First-principles data

formula & method & remark & result \\
\hline
one N2 molecule on free-standing monolayer 1H-MoS2 with a vacancy of one Mo and all its six S neighbours & HSE06-D3(BJ) on r²SCAN+rVV10 geometries & r2SCAN+rVV10 missed its lab check on the few such cases measured; the empty opening is metastable; the gas bonds to the opening on its way, and may stay there; the molecule can also react with the sheet; partly strain, at r2SCAN+rVV10's lattice constant; only a gas that has settled in a well meets a barrier & transition-state energy ETS for crossing the membrane, relative to the free gas -0.063 eV \\
single NH3 on free-standing 1L h-BN (one molecule) with a 13-atom vacancy of the three hexagons about one B, each of the 9 rim atoms bonded to one H & r²SCAN+rVV10 & r2SCAN+rVV10 missed its lab check on the few such cases measured; only a gas that has settled in a well meets a barrier & transition-state energy ETS for crossing the membrane, relative to the free gas -0.285 eV \\
single H2 molecule on ideal (defect-free) free-standing 1H-WS2 monolayer & r²SCAN+rVV10 & r2SCAN+rVV10 missed its lab check on the few such cases measured; bonds of the sheet break open; one such state, which may not be the lowest & energy of the dissociatively chemisorbed state relative to the isolated molecule and sheet 2.95 eV \\